Calculated properties

At the DFT (PBEsol) level, an Al atom occupying a Zn lattice site (4-fold site) in LaZn3N3 (#194) (1 in 18) shows an energy of substitution of -1.53 eV.

At the r2SCAN meta-GGA level, Fe2SnBiO6 (#146) (remark: not the ground state) shows a cell parameter a of 5.451 Å and a cell length c of 14.25 Å.

According to DFT (PBEsol), Ir substituting for Co (next to 6 Co) in TiTa3Co7Cu (P3m1) (1 in 21) has an energy of substitution of -0.31 eV.

At the HSE03 level, a Eu atom occupying a Ca lattice site in CaCuF5 (#2) (1 in 4) (remark: not the ground state) shows a net spin magnetic moment per cell of 13 μ_B and a maximum site-projected spin moment of 5.922 μ_B.

At the SevenNet-0 (machine-learned potential) level, MoAl4 (#87) (remark: doubtful: it relaxed to a cell whose proportions differ from the given one's by over 8%) shows an E_f of -0.33 eV atom⁻¹.

At the r2SCAN+SOC level, a Zr atom occupying a La lattice site in LaRuFeP2 (#119) (1 in 5) shows an electronic density of states near the Fermi level (within about 0.4 eV) of 0.527 states/eV per atom.

At the r2SCAN+SOC level, neutral antisite In on the Zr sublattice (8-fold site) in Zr5In3 (#193) (32-atom cell) shows an electronic density of states near the Fermi level (within about 0.4 eV) of 0.903 states/eV per atom.

According to DFT (PBEsol), Cd2HgO3 (#166) has an elastic stiffness c33 of 251.4 GPa, an elastic stiffness c44 of 1.06 GPa and a polycrystalline Poisson's ratio ν (Hill average) of 0.446.

At the DFT (PBEsol) level, the (10-10) surface of Sc3CoIn3Ge2 (P-62m) (6.1 Å film) shows a work function φ of 3.86 eV.

According to DFT (PBEsol), a (001)-oriented LaIrGe surface (#198) (12.9 Å film) has a surface energy per unit area of 1.34 J m-2.

At the DFT (PBEsol) level, the (001) surface of PtSbAs (P213) (6.2 Å film) shows an ionization potential of 4.85 eV.

According to DFT (PBEsol), a neutral Si vacancy defect (next to 3 Si and 1 Sn) in Sn6GeSi3 (#160) (30-atom cell) (remark: doubtful: it relaxed to a cell whose proportions differ from the given one's by over 8%) has an electronic density of states near the Fermi level (within about 0.4 eV) of 0.269 states/eV per atom.

According to HSEsol, a (110)-oriented Mg3PdZn surface (#12) (8.7 Å film) (remark: doubtful: it includes the strain energy of another functional's geometry) has a surface energy per unit area of 0.95 J m-2.

According to HISS, BaCo3NiO8 (#166) has a calculated widest band gap in the vicinity of the Fermi level of 1.161 eV and a maximum site-projected spin moment of 0.219 μ_B.

At the HSE06 hybrid DFT level, InGe (#123) shows an electronic density of states near the Fermi level (within about 0.4 eV) of 0.419 states/eV per atom.

At the r2SCAN meta-GGA level, a neutral B vacancy in Cr3B2 (P4/mbm) (30-atom cell, B-rich) shows a formation energy of 1.80 eV.